First-principles data

Q: What does rev-vdW-DF2 give for the (11$\bar{2}$0) surface plane of trigonal Pt$_2$Ga$_2$Al [No. 164] (film thickness 12.7 Å)?
A: The density of states within about 0.2 eV of the Fermi level is 0.308 states/eV per atom.

Task: estimate the PET-OMAD-S (machine-learned potential) result for tetragonal Ag$_{12}$Sn$_2$BiSb [No. 139].
Answer: transverse speed of sound in a polycrystal 1.550 km/s and elastic Debye temperature 196.4 K

Q: What does r2SCAN+rVV10 give for a neutral Nb vacancy in NbWTe4 [P-3m1] (48-atom cell) (remark: doubtful: the cells may differ in a second way, such as a distortion that only some of them made, so their differences needn't come from the stated change)?
A: The density of states within about 0.4 eV of the Fermi level is 0.390 states/eV per atom.

Q: What does r2SCAN+rVV10 give for triclinic Ta$_3$Nb$_3$B$_8$ [No. 2]?
A: The density of states within about 0.4 eV of the Fermi level is 0.272 states/eV per atom.

Q: What does PBEsol give for the (110) surface plane of monoclinic BaPt$_2$Sb$_2$ [No. 12] (film thickness 4.8 Å)?
A: The surface energy is 0.63 J/m2.

Task: estimate the MACE-MPA-0 (machine-learned potential) result for neutral antisite P on the Mg sublattice (PMg) in cubic MgAgP [No. 216] (24-atom supercell, referenced to the pure elements).
Answer: defect formation energy 2.85 eV

Task: estimate the BEEF-vdW result for a Ge dopant on a Ga site (GeGa) in L21 FeCo$_2$Ga (1-in-8 replacement).
Answer: density of states within about 0.4 eV of the Fermi level 0.453 states/eV per atom, spin polarisation near the Fermi level -10.78 %, net spin moment of the cell 40.98 μB and largest spin moment on one atom 2.779 μB

Q: What does SevenNet-l3i5 (machine-learned potential) give for tetragonal RuAl$_5$ [No. 140]?
A: The bulk modulus is 105 GPa.

Task: estimate the MACE-MPA-0 (machine-learned potential) result for cubic SnCoGe [No. 216] (remark: without LO-TO splitting).
Answer: top optical phonon 194 cm-1

Q: What does TM give for K2PbSnAs2 [P3m1] (remark: doubtful: it includes the strain energy of another functional's geometry)?
A: The energy of formation is -0.37 eV/atom.

Task: estimate the EV93 result for tetragonal Nb$_5$Te$_4$ [No. 87].
Answer: density of states within about 0.4 eV of the Fermi level 0.633 states/eV per atom

Task: estimate the HSE06 result for monoclinic Zr$_2$Nb$_2$WC$_5$ [No. 8].
Answer: density of states within about 0.4 eV of the Fermi level 0.234 states/eV per atom

Q: What does HSE06 give for the (10$\bar{1}$0) surface plane of trigonal Ba$_2$TiMnSe$_6$ [No. 164] (film thickness 18.0 Å) (remark: not the ground state)?
A: The density of states within about 0.2 eV of the Fermi level is 0.112 states/eV per atom, the spin polarisation near the Fermi level is 73.35 % and the largest spin moment on one atom is 3.523 μB.

Q: What does r2SCAN give for the (110) surface plane of tetragonal W$_2$Mo [No. 139] (film thickness 11.1 Å)?
A: The surface energy is 3.39 J/m2.

Q: What does rev-vdW-DF2 give for monoclinic Cr$_2$Ga$_2$Se$_3$S$_3$ [No. 8] (remark: doubtful)?
A: The mean electron mass is 0.81 m_e.

Q: What does r2SCAN+rVV10 give for the (100) surface of IrRhNi2 [I-4m2] (3.6 Å film)?
A: The surface energy is 3.00 J/m2.